{"compound": "K3BAs2", "space_group": "C2/c", "method": "WC", "direction-averaged hole mass m_h (harmonic mean) [m0]": 0.972}
{"compound": "Magnéli phase V9O17", "system": "+1.5% equibiaxial strain in (001), other strain components zero", "method": "DFT-r2SCAN", "remark": "doubtful: the cells may differ in a second way, such as a distortion that only some of them made, so their differences needn't come from the stated change", "mean nearest-neighbor separation [Å]": 1.858, "minimum first-shell distance around O [Å]": 1.732, "longest center-to-vertex distance in the O coordination polyhedron [Å]": 2.148}
{"compound": "ZrAl2 (zirconium dialuminide)", "space_group": "I4_1/amd", "method": "DFT-r2SCAN", "mean atomic volume [Å3/atom]": 17.9}
{"compound": "C7H5I2NO2", "space_group": "P-1", "method": "DFT-r2SCAN", "computed bandgap energy [eV]": 2.81}
{"compound": "tetragonal Mo2B", "space_group": "I4/mcm", "method": "DFT-r2SCAN", "unit-cell parameter a [Å]": 5.546, "c [Å]": 4.753, "D_calc [g/cc]": 9.209, "mean nearest-neighbor separation [Å]": 2.377, "minimum first-shell distance around Mo [Å]": 2.378, "longest center-to-vertex distance in the Mo coordination polyhedron [Å]": 3.031, "observed": "a = 5.547, c = 4.74 Å (CuAl2 type), density 9.2 g/cm³ (tetragonal, 298 K)"}
{"compound": "Ta2Pb", "space_group": "I4/mmm", "method": "DFT-HSE06", "lowest zone-centre optic mode frequency (negative when imaginary) [cm-1]": 122.9}
{"compound": "C6H16O14", "space_group": "P-1", "system": "-1% biaxial strain in the (001) plane", "method": "rVV10", "direction-averaged hole mass m_h (harmonic mean) [m0]": 1.855}
{"compound": "Zr2PtS6", "space_group": "C2/m", "system": "at 6 GPa", "method": "rVV10", "remark": "doubtful", "CBM effective mass [m0]": 1.39}
{"compound": "P4Se2S3", "space_group": "C2/c", "method": "r2SCAN+D3(BJ)", "average of the 3 shortest interatomic distances from the P site [Å]": 2.223}
{"compound": "Kr (krypton)", "space_group": "Fm-3m", "system": "at 8 GPa", "method": "LDA+SOC", "computed bandgap energy [eV]": 6.96, "observed": "Kr (solid, Fm-3m) at ambient pressure: band gap 11.7 eV (from Wannier series limit, n=2 and 3 lines, optical exciton series)"}
{"compound": "ZnAu2Ga", "space_group": "P6_3/mmc", "system": "at 5 GPa", "method": "DFT-r2SCAN", "mean atomic volume [Å3/atom]": 16.8}
{"compound": "VSnNbS6", "space_group": "Cm", "method": "r2SCAN+D3(BJ)", "D_calc [g/cc]": 4.108, "mean nearest-neighbor separation [Å]": 2.423, "unit-cell parameter a [Å]": 13.21, "lattice parameter b [Å]": 3.473, "c [Å]": 8.277, "β (conventional cell) [°]": 104.5}